DFT results

## RbLi3U4S12 in No. 204
r²SCAN shifted to the HSE06 gap results
zero-frequency electronic refractive index: 2.66
electronic part of the relative permittivity (εel): 7.07
real part of the complex refractive index at 589 nm: 3.06
photon energy hν at the 1 per micron onset of direct absorption: 2.52 eV
calculated offset of the absorption onset above the band gap: 0.31 eV
photon energy hν at the 10 per micron onset of direct absorption: 2.57 eV

## Sr4GeN4 in No. 15
r²SCAN shifted to the HSE06 gap results
zero-frequency electronic refractive index: 2.34
electronic part of the relative permittivity (εel): 5.49
real part of the complex refractive index at 589 nm: 2.56
static electronic birefringence: 0.063
Δn(589 nm): 0.149
photon energy hν at the 1 per micron onset of direct absorption: 2.43 eV

## MgMn2S4 in Imma
r²SCAN shifted to the HSE06 gap results
zero-frequency electronic refractive index: 2.99
electronic part of the relative permittivity (εel): 8.93
real part of the complex refractive index at 589 nm: 3.65
static electronic birefringence: 0.339
Δn(589 nm): 1.069
photon energy hν at the 1 per micron onset of direct absorption: 1.14 eV

## CsTl2IF2 in No. 11
r²SCAN+rVV10 shifted to the HSE06 gap results
zero-frequency electronic refractive index: 2.01
electronic part of the relative permittivity (εel): 4.04
real part of the complex refractive index at 589 nm: 2.10
static electronic birefringence: 0.105
Δn(589 nm): 0.137
νd: 15

## Ba3Si2P4 in No. 15
r²SCAN+rVV10 shifted to the HSE06 gap results
zero-frequency electronic refractive index: 3.16
electronic part of the relative permittivity (εel): 9.97
real part of the complex refractive index at 589 nm: 3.71
static electronic birefringence: 0.275
Δn(589 nm): 0.472
photon energy hν at the 1 per micron onset of direct absorption: 1.30 eV

## Ag9AlS6 in No. 1
r²SCAN shifted to the HSE06 gap results
zero-frequency electronic refractive index: 2.86
electronic part of the relative permittivity (εel): 8.20
real part of the complex refractive index at 589 nm: 3.03
static electronic birefringence: 0.071
Δn(589 nm): 0.118
photon energy hν at the 1 per micron onset of direct absorption: 1.08 eV

## Ba3BiRuIrO9 in No. 9
r²SCAN shifted to the HSE06 gap results
zero-frequency electronic refractive index: 2.68
electronic part of the relative permittivity (εel): 7.16
real part of the complex refractive index at 589 nm: 2.05
static electronic birefringence: 0.502
Δn(589 nm): 0.272
photon energy hν at the 1 per micron onset of direct absorption: 1.51 eV

## CsGdZnSe3 in Cmcm
r²SCAN+rVV10 shifted to the HSE06 gap results
zero-frequency electronic refractive index: 2.31
electronic part of the relative permittivity (εel): 5.32
real part of the complex refractive index at 589 nm: 2.44
static electronic birefringence: 0.121
Δn(589 nm): 0.158
νd: 12

## Cs3Na3MnCl8 in R-3m
r²SCAN+U+rVV10 shifted to the HSE06 gap results
zero-frequency electronic refractive index: 1.61
electronic part of the relative permittivity (εel): 2.60
real part of the complex refractive index at 589 nm: 1.63
static electronic birefringence: 0.017
Δn(589 nm): 0.019
νd: 46

## C5H7O2Tl in Iba2
r²SCAN+rVV10 shifted to the HSE06 gap results
zero-frequency electronic refractive index: 1.85
electronic part of the relative permittivity (εel): 3.41
real part of the complex refractive index at 589 nm: 1.90
static electronic birefringence: 0.054
Δn(589 nm): 0.091
νd: 19

## Sr2AcTaN4 in No. 31
r²SCAN shifted to the HSE06 gap results
zero-frequency electronic refractive index: 2.29
electronic part of the relative permittivity (εel): 5.26
real part of the complex refractive index at 589 nm: 2.41
static electronic birefringence: 0.036
Δn(589 nm): 0.055
photon energy hν at the 1 per micron onset of direct absorption: 3.19 eV

## ScSnMoO6 in P42nm
r²SCAN+U shifted to the HSE06 gap results
zero-frequency electronic refractive index: 2.29
electronic part of the relative permittivity (εel): 5.26
real part of the complex refractive index at 589 nm: 2.44
static electronic birefringence: 0.080
Δn(589 nm): 0.067
photon energy hν at the 1 per micron onset of direct absorption: 2.37 eV

## Rb3KAg2P2 in No. 6
r²SCAN+rVV10 shifted to the HSE06 gap results
zero-frequency electronic refractive index: 2.49
electronic part of the relative permittivity (εel): 6.19
real part of the complex refractive index at 589 nm: 3.03
static electronic birefringence: 0.396
Δn(589 nm): 0.920
photon energy hν at the 1 per micron onset of direct absorption: 2.15 eV

## C16H24N6O6S2 in No. 2
r²SCAN+rVV10 shifted to the HSE06 gap results
zero-frequency electronic refractive index: 1.70
electronic part of the relative permittivity (εel): 2.90
real part of the complex refractive index at 589 nm: 1.74
static electronic birefringence: 0.266
Δn(589 nm): 0.299
νd: 30

## BaBe2CdH8 in No. 164
r²SCAN shifted to the HSE06 gap results
zero-frequency electronic refractive index: 1.84
electronic part of the relative permittivity (εel): 3.38
real part of the complex refractive index at 589 nm: 1.89
static electronic birefringence: 0.039
Δn(589 nm): 0.041
νd: 24

## RbKPbF6 in P-31c
r²SCAN shifted to the HSE06 gap results
zero-frequency electronic refractive index: 1.42
electronic part of the relative permittivity (εel): 2.02
real part of the complex refractive index at 589 nm: 1.43
static electronic birefringence: 0.017
Δn(589 nm): 0.018
νd: 52

## Na2InUBr8 in P2/m
r²SCAN+U shifted to the HSE06 gap results
zero-frequency electronic refractive index: 1.89
electronic part of the relative permittivity (εel): 3.56
real part of the complex refractive index at 589 nm: 1.88
static electronic birefringence: 0.107
Δn(589 nm): 0.100
photon energy hν at the 1 per micron onset of direct absorption: 1.29 eV

## RbCoIrCl6 in No. 5
r²SCAN+U+rVV10 shifted to the HSE06 gap results
zero-frequency electronic refractive index: 1.82
electronic part of the relative permittivity (εel): 3.30
real part of the complex refractive index at 589 nm: 1.86
static electronic birefringence: 0.046
Δn(589 nm): 0.058
νd: 27

## TlInSiS4 in No. 62
r²SCAN+rVV10 shifted to the HSE06 gap results
zero-frequency electronic refractive index: 2.29
electronic part of the relative permittivity (εel): 5.26
real part of the complex refractive index at 589 nm: 2.41
static electronic birefringence: 0.102
Δn(589 nm): 0.130
νd: 15

## FrLiCdPo2 in I-4m2
r²SCAN+rVV10 shifted to the HSE06 gap results
zero-frequency electronic refractive index: 2.63
electronic part of the relative permittivity (εel): 6.94
real part of the complex refractive index at 589 nm: 2.93
static electronic birefringence: 0.004
Δn(589 nm): 0.077
photon energy hν at the 1 per micron onset of direct absorption: 1.38 eV

## InAsO4 in No. 63
r²SCAN shifted to the HSE06 gap results
zero-frequency electronic refractive index: 1.81
electronic part of the relative permittivity (εel): 3.27
real part of the complex refractive index at 589 nm: 1.84
static electronic birefringence: 0.054
Δn(589 nm): 0.051
νd: 39

## Li2MgSiS4 in No. 31
r²SCAN shifted to the HSE06 gap results
zero-frequency electronic refractive index: 2.01
electronic part of the relative permittivity (εel): 4.03
real part of the complex refractive index at 589 nm: 2.06
static electronic birefringence: 0.013
Δn(589 nm): 0.016
νd: 27

## Mg(IO3)2 in No. 4
r²SCAN shifted to the HSE06 gap results
zero-frequency electronic refractive index: 1.92
electronic part of the relative permittivity (εel): 3.67
real part of the complex refractive index at 589 nm: 1.96
static electronic birefringence: 0.174
Δn(589 nm): 0.190
νd: 29

## Ag2PbRuCl8 in No. 2
r²SCAN+rVV10 shifted to the HSE06 gap results
zero-frequency electronic refractive index: 2.81
electronic part of the relative permittivity (εel): 7.92
real part of the complex refractive index at 589 nm: 1.85
static electronic birefringence: 0.741
Δn(589 nm): 0.615
photon energy hν at the 1 per micron onset of direct absorption: 0.90 eV